[DFT-PBE] Mn₂Pt₂SnSb (#160): density of states within about 0.4 eV of the Fermi level = 0.398 states/eV per atom, spin polarisation near the Fermi level = 17.15 %, largest spin moment on one atom = 3.912 μB
[DFT-r2SCAN] TiW₂ (#65): density of states within about 0.4 eV of the Fermi level = 0.898 states/eV per atom
[DFT-PBE] Hf₃InN₄ (#221), neutral hafnium-on-indium antisite, 32-atom cell: density of states within about 0.4 eV of the Fermi level = 0.294 states/eV per atom
[DFT-PBE] V₂RhCoGe₂ (#31): density of states within about 0.4 eV of the Fermi level = 0.932 states/eV per atom
[DFT-PBE] Sn₂CGe (#160), phosphorus-on-germanium substitution, 14.3% P: density of states within about 0.4 eV of the Fermi level = 0.205 states/eV per atom
[optB88-vdW] PbCaTa₂O₆ (#121), nitrogen-on-oxygen substitution (2-fold site), 8.33% N: density of states within about 0.4 eV of the Fermi level = 0.301 states/eV per atom
[optB88-vdW] AgCuIn₄ (#97), neutral copper-site vacancy, 24-atom cell: density of states within about 0.4 eV of the Fermi level = 0.415 states/eV per atom
[DFT-PBEsol] ordered Co₂As₀.₇₅P₀.₂₅ (#6) (remark: doubtful): density of states within about 0.4 eV of the Fermi level = 0.943 states/eV per atom, spin polarisation near the Fermi level = -16.25 %
[DFT-PBE] Li3In (I4/mmm), neutral Li vacancy (site 1 of 2), 32-atom cell: density of states within about 0.4 eV of the Fermi level = 0.404 states/eV per atom
[DFT-PBEsol] cubic Laves phase NbCr₂, neutral chromium-site vacancy, 24-atom cell (remark: doubtful: the average over energy may be far from the value at the Fermi level itself, and can even change the other way): density of states within about 0.4 eV of the Fermi level = 1.023 states/eV per atom
[PBEsol+D3(BJ)] SrInCdSb2 (P3m1): density of states within about 0.4 eV of the Fermi level = 0.283 states/eV per atom
[r2SCAN+rVV10] TaWS₂Se₂ (#187) (remark: doubtful): density of states within about 0.4 eV of the Fermi level = 0.363 states/eV per atom
[WC] Zr₄NbN₅ (#12): density of states within about 0.4 eV of the Fermi level = 0.335 states/eV per atom
[r2SCAN+rVV10] NbWSe₂Te₂ (#156), neutral selenium-site vacancy (next to 3 Nb), 24-atom cell: density of states within about 0.4 eV of the Fermi level = 0.251 states/eV per atom
[DFT-PBE] Au (Fm-3m) (remark: doubtful): density of states within about 0.4 eV of the Fermi level = 0.341 states/eV per atom
[GFN1-xTB (tight binding)] LiTi2S4 (Fd-3m): density of states within about 0.4 eV of the Fermi level = 0.866 states/eV per atom
[DFT-r2SCAN] Ti2AlN (P63/mmc): density of states within about 0.4 eV of the Fermi level = 0.427 states/eV per atom
[DFT-r2SCAN] BaCu₂As₂ (#139), tin-on-arsenic substitution, 1 in 10: density of states within about 0.4 eV of the Fermi level = 0.403 states/eV per atom
[DFT (LDA)] CoCuSi₄ (#166): density of states within about 0.4 eV of the Fermi level = 0.286 states/eV per atom
[DFT-PBE] ordered Ga₀.₅Al₀.₅ (#39), indium-on-gallium substitution, 1 in 16: density of states within about 0.4 eV of the Fermi level = 0.217 states/eV per atom
[revPBE] Cu3Pt (Pm-3m) (remark: doubtful): density of states within about 0.4 eV of the Fermi level = 0.407 states/eV per atom
[DFT-PBEsol] Ag₃Al₄ (#139): density of states within about 0.4 eV of the Fermi level = 0.304 states/eV per atom
[r2SCAN+SOC] TaN (tantalum(III) nitride) (#187), tungsten-on-tantalum substitution, under -2.4% of biaxial strain in the (0001) plane, 1 in 18: density of states within about 0.4 eV of the Fermi level = 0.074 states/eV per atom
[DFT-PBEsol] Ni₃Ru₅Ge₂Si₂ (#6): density of states within about 0.4 eV of the Fermi level = 0.792 states/eV per atom, energy of mixing from Ni4GeSi and Ru4GeSi in the Pmn21 structure = 29.95 meV/atom